First-principles data

Pt3Se4 [#166] | r²SCAN+D4, from the optical spectrum | plasma energy of the free electrons 3.83 eV
MgO5Zr2 [#63] | r2SCAN meta-GGA | net magnetic moment 0.00 μB per atom
B2FeMgRh3Ru2Ti [#10] | r2SCAN meta-GGA | net magnetic moment 0.00 μB per atom
CsCuZrSe3 [Cmcm] | an optimally tuned hybrid with spin-orbit coupling | theoretical band gap 1.29 eV